DFT results

HfZrSe2Te2 (Pm), sheet, 1 layer by PBE+D3(BJ) -> average nearest-neighbor distance 2.737 angstrom, thickness between the outermost atoms 3.392 angstrom, length of lattice vector a 3.821 angstrom, unit-cell parameter b 6.608 angstrom